wurtzite GaN [P63mc], O on N's site next to Sn on Ga's site, charge 0, Cs symmetry, local vibrational mode: the only one, in a phonon gap; r2SCAN (remark: its lab check passed, but had no case like this); harmonic frequency: 357 cm^-1; ω_harm (¹⁶O→¹⁸O at defect O): 353 cm^-1